SrI2 (Pnma)
functional: DFT-HSE06
calculated electronic band gap: 4.38 eV

Cs3Bi (Fm-3m)
functional: HSE06 with spin-orbit coupling
HSE06 lowest direct band gap minus fundamental band gap, both including spin–orbit coupling: 0.44 eV

CoBiBa2O6 (I4/mmm)
functional: PBE+U
magnetic moment: 0.00 μ_B/atom

HgNa4P2 (R-3m)
functional: DFT-PBE
calculated electronic band gap: 0.89 eV

Pt2MnGa (I4/mmm)
functional: DFT-r2SCAN
shear modulus: 56.5 GPa
Young's modulus of elasticity: 154 GPa

stannite SnFeCu2S4
functional: DFT-r2SCAN
bulk modulus K: 76 GPa

CoHoO3 (Pnma)
functional: DFT-PBE
remark: 4f levels left out
calculated electronic band gap: 0.38 eV

ThRb2Br6 (Fm-3m)
functional: r²SCAN+rVV10
mass per unit volume: 4.43 g/cm3
E_compound − E_competing phases: 13 meV per atom
cohesive energy: 3.89 eV/atom